Computed values

## silicon-rich hydrogenated amorphous silicon nitride (SiN:H) with 13% H (modelled as Si52N56H16), reaction Si-N + NH3 → Si-NH2 + H-N of one molecule with one Si-N bond, at one 1.83 Å bond picked for a low product, with the attacked Si bonded to 3 N and 1 Si, and the leaving N to 3 Si at angles of 114° and 125° to the bond
r²SCAN+rVV10 results
remark: this method missed its lab check on reaction energies; the glass is a bond-switching model
free energy of reaction (each gas at 1 bar, 25 °C): -0.27 eV
free energy of reaction (each gas at 1 bar, 400 °C): 0.35 eV
free energy of reaction (each gas at 1 bar, 900 °C): 1.13 eV

## Na2Si2O5 with an amorphous structure, reaction Na-O + H2O → Na-OH + H-O of one molecule with one Na-O bond, at one 2.2 Å bond picked for a low transition state and for a low product, with the attacked Na bonded to 3 O, and the leaving O to 1 Si and 2 Na at angles of 87° and 145° to the bond
r²SCAN+rVV10 results
remark: this method missed its lab check on reaction energies; a learned potential made the glass; other bonds change too; the search is unsure in glasses with a metal; the product is barely a minimum
free energy of reaction (each gas at 1 bar, 25 °C): -0.54 eV
free energy of reaction (each gas at 1 bar, 400 °C): 0.03 eV
free energy of reaction (each gas at 1 bar, 900 °C): 0.75 eV

## a-SiCN:H with 39 at.% H (modeled as Si36N22C28H54), reaction Si-N + H2O → Si-OH + H-N of one molecule with one Si-N bond, one representative bond, length 1.77 Å, reacting Si center with 1 N and 3 C neighbors, departing N with 3 Si at 113° and 119° relative to the bond
r²SCAN+rVV10 results
remark: this method missed its lab check on reaction energies; the glass is a bond-switching model
free energy of reaction (each gas at 1 bar, 25 °C): 0.90 eV
free energy of reaction (each gas at 1 bar, 400 °C): 1.53 eV
free energy of reaction (each gas at 1 bar, 900 °C): 2.33 eV

## a-SiC:H with 42 at.% H (modeled as Si40C44H60), reaction Si-Si + H2 → Si-H + H-Si of one molecule with one Si-Si bond, at one 2.29 Å bond picked for a low transition state, with the attacked Si bonded to 2 C and 2 Si, and the leaving Si to 1 H, 2 C and 1 Si at angles of 94°, 107° and 116° to the bond
r²SCAN+rVV10 results
remark: this method missed its lab check on reaction energies; the glass is a bond-switching model; other bonds change too
free energy of reaction (each gas at 1 bar, 25 °C): 0.53 eV
free energy of reaction (each gas at 1 bar, 400 °C): 1.02 eV
free energy of reaction (each gas at 1 bar, 900 °C): 1.68 eV

## Si4O5N2 with an amorphous structure, reaction Si-O + H2O → Si-OH + H-O of one molecule with one Si-O bond, for one representative 1.62 Å Si–O bond, attacked Si coordinated by 3 O and 1 N, leaving O by 2 Si, Si–O–Si angle 124°
r²SCAN+rVV10 results
remark: this method missed its lab check on reaction energies; a learned potential made the glass; the attacked bond doesn't fully break
free energy of reaction (each gas at 1 bar, 25 °C): 1.70 eV
free energy of reaction (each gas at 1 bar, 400 °C): 2.32 eV
free energy of reaction (each gas at 1 bar, 900 °C): 3.11 eV

## As2Se3 with an amorphous structure, reaction As-Se + H2O → As-OH + H-Se of one molecule with one As-Se bond, one bond selected for low E_TS, r = 2.52 Å, CN(attacked As) = 3 Se, CN(leaving Se) = 2 As, θ(As–Se–As) = 87°
r²SCAN+rVV10 results
remark: this method missed its lab check on reaction energies; a learned potential made the glass; includes a lasting rearrangement of the glass
free energy of reaction (each gas at 1 bar, 25 °C): 0.61 eV
free energy of reaction (each gas at 1 bar, 400 °C): 1.15 eV
free energy of reaction (each gas at 1 bar, 900 °C): 1.82 eV

## H-containing amorphous SiBCN (8 at.% H, simulated as Si28B24N54C8H10), reaction Si-C + HF → Si-F + H-C of one molecule with one Si-C bond, for a single 1.82 Å bond selected for its low transition-state energy, attacked Si coordinated by 3 N and 1 C, leaving C by 1 B and 2 Si at 106° and 133° to that bond
r²SCAN+rVV10 results
remark: this method missed its lab check on reaction energies; the glass is a bond-switching model; other bonds change too; this glass's gap and easiest reactions may be those of defects; the attacked bond doesn't fully break; counted from a lower form of the glass
free energy of reaction (each gas at 1 bar, 25 °C): -1.04 eV
free energy of reaction (each gas at 1 bar, 400 °C): -0.45 eV
free energy of reaction (each gas at 1 bar, 900 °C): 0.31 eV